Calculated properties

Within r2SCAN+rVV10, a film of silver copper sulfide (110) on copper indium sulfide (110) is found to have a work of separation of 0.607 J/m², a shortest distance across of 2.21 Å and an interface dipole of -0.233 eV.